{"formula": "Fe10Si", "case": "(100) film, about 10 Å thick, with Ni for the outermost Fe", "xc": "DFT (r2SCAN)", "near-Fermi-level density of states (DOS, window half-width ≈ 0.2 eV) [states/eV per atom]": 0.546, "near-E_F spin polarization [%]": -41.81, "largest local spin magnetic moment μ_spin [μ_B]": 3.011}
{"formula": "orthorhombic Ni5Al3", "sg": "Pbam", "case": "(100) facet, slab thickness = 9.9 Å", "xc": "BLYP", "near-Fermi-level density of states (DOS, window half-width ≈ 0.2 eV) [states/eV per atom]": 0.537}
{"formula": "TiNbWAl", "sg": "P4mm", "xc": "TM", "near-Fermi-level density of states (DOS, window half-width ≈ 0.2 eV) [states/eV per atom]": 0.567, "average Fermi velocity [10⁵ m/s]": 2.661}
{"formula": "PtIn2", "sg": "I4/mcm", "case": "(101) surface, 8.5 Å film", "xc": "hybrid DFT (HSE06)", "near-Fermi-level density of states (DOS, window half-width ≈ 0.2 eV) [states/eV per atom]": 0.405}
{"formula": "tetragonal CoNi2Al2", "sg": "I4/mmm", "case": "(001) facet, slab thickness = 14.4 Å", "xc": "HISS", "near-Fermi-level density of states (DOS, window half-width ≈ 0.2 eV) [states/eV per atom]": 0.334}
{"formula": "cubic CuSn2", "sg": "Fm-3m", "case": "(111) facet, slab thickness = 7.4 Å", "xc": "HSEsol", "remark": "doubtful", "near-Fermi-level density of states (DOS, window half-width ≈ 0.2 eV) [states/eV per atom]": 0.287}
{"formula": "tetragonal LaIr2Al2", "sg": "P4/nmm", "case": "(100) facet, slab thickness = 8.5 Å", "xc": "DFT (PBEsol)", "near-Fermi-level density of states (DOS, window half-width ≈ 0.2 eV) [states/eV per atom]": 0.566}
{"formula": "tetragonal La2Cu2Ga", "sg": "P4/mbm", "case": "(101) facet, slab thickness = 5.2 Å", "xc": "optB86b-vdW", "remark": "doubtful", "near-Fermi-level density of states (DOS, window half-width ≈ 0.2 eV) [states/eV per atom]": 0.883}
{"formula": "tetragonal Mn2Fe5Co", "sg": "I4mm", "xc": "DFT (PBEsol)", "near-Fermi-level density of states (DOS, window half-width ≈ 0.2 eV) [states/eV per atom]": 0.953, "near-E_F spin polarization [%]": 46.01, "Voigt–Reuss–Hill shear modulus [GPa]": 108.6, "Young's modulus E in the Hill approximation [GPa]": 283.1, "elastic stiffness coefficient c11 [GPa]": 414.0, "elastic stiffness coefficient c12 [GPa]": 105.0}
{"formula": "tetragonal Zr2NbBi", "sg": "P4/mmm", "case": "(110) facet, slab thickness = 15.5 Å", "xc": "r²SCAN+SOC", "near-Fermi-level density of states (DOS, window half-width ≈ 0.2 eV) [states/eV per atom]": 0.732}
{"formula": "orthorhombic MnFeB2", "sg": "Amm2", "xc": "hybrid DFT (HSE06)", "near-Fermi-level density of states (DOS, window half-width ≈ 0.2 eV) [states/eV per atom]": 0.182, "near-E_F spin polarization [%]": 0.31, "largest local spin magnetic moment μ_spin [μ_B]": 2.983}
{"formula": "tetragonal W2RuNi", "sg": "I4/mmm", "case": "(100) facet, slab thickness = 7.6 Å", "xc": "DFT (PBEsol)", "near-Fermi-level density of states (DOS, window half-width ≈ 0.2 eV) [states/eV per atom]": 0.823}
{"formula": "Cu3Sn", "case": "thin film exposing the (111) face, thickness of about 9 Å, with substitution of the outermost Sn by Al", "xc": "DFT (PBEsol)", "remark": "doubtful", "near-Fermi-level density of states (DOS, window half-width ≈ 0.2 eV) [states/eV per atom]": 0.467}
{"formula": "orthorhombic Sc2MnRh3", "sg": "Cmmm", "case": "(010) facet, slab thickness = 19.7 Å", "xc": "DFT (r2SCAN)", "near-Fermi-level density of states (DOS, window half-width ≈ 0.2 eV) [states/eV per atom]": 0.400, "near-E_F spin polarization [%]": 1.05, "largest local spin magnetic moment μ_spin [μ_B]": 3.987}
{"formula": "Sc5AuAl4", "sg": "P4/mmm", "case": "(110) surface, 9.5 Å film", "xc": "BEEF-vdW", "near-Fermi-level density of states (DOS, window half-width ≈ 0.2 eV) [states/eV per atom]": 0.821}
{"formula": "orthorhombic TlNiO3", "sg": "Pnma", "case": "(001) facet, slab thickness = 10.4 Å", "xc": "DFT (r2SCAN)", "near-Fermi-level density of states (DOS, window half-width ≈ 0.2 eV) [states/eV per atom]": 0.154, "near-E_F spin polarization [%]": 97.42, "largest local spin magnetic moment μ_spin [μ_B]": 0.978}
{"formula": "Zr6AuAg", "sg": "I4/mmm", "case": "(100) surface, 9.0 Å film", "xc": "DFT (r2SCAN)", "near-Fermi-level density of states (DOS, window half-width ≈ 0.2 eV) [states/eV per atom]": 1.195}
{"formula": "orthorhombic Hf2TaNbGe2", "sg": "Immm", "case": "(001) facet, slab thickness = 14.7 Å", "xc": "hybrid DFT (HSE06)", "near-Fermi-level density of states (DOS, window half-width ≈ 0.2 eV) [states/eV per atom]": 0.319}
{"formula": "cubic MgAuIn", "sg": "F-43m", "case": "(110) facet, slab thickness = 6.8 Å", "xc": "TASK", "near-Fermi-level density of states (DOS, window half-width ≈ 0.2 eV) [states/eV per atom]": 0.490}
{"formula": "monoclinic Y2ZnSn", "sg": "P2_1/m", "xc": "r²SCAN+D3(BJ)-ATM", "near-Fermi-level density of states (DOS, window half-width ≈ 0.2 eV) [states/eV per atom]": 0.886}
{"formula": "TaW6", "sg": "I4/mmm", "case": "(101) surface, 9.4 Å film", "xc": "r²SCAN-L", "near-Fermi-level density of states (DOS, window half-width ≈ 0.2 eV) [states/eV per atom]": 0.869}
{"formula": "tetragonal TiNbC2", "sg": "P4/mmm", "case": "(110) facet, slab thickness = 6.6 Å", "xc": "optB88-vdW", "near-Fermi-level density of states (DOS, window half-width ≈ 0.2 eV) [states/eV per atom]": 0.249}
{"formula": "Mg3Ir2Ag", "case": "thin film exposing the (110) face, thickness t ≈ 11 Å (ordered-cell indices)", "xc": "DFT (r2SCAN)", "near-Fermi-level density of states (DOS, window half-width ≈ 0.2 eV) [states/eV per atom]": 0.384}
{"formula": "hexagonal TaNiGa", "sg": "P-62m", "case": "(10-10) facet, slab thickness = 21.7 Å", "xc": "BEEF-vdW", "near-Fermi-level density of states (DOS, window half-width ≈ 0.2 eV) [states/eV per atom]": 0.660}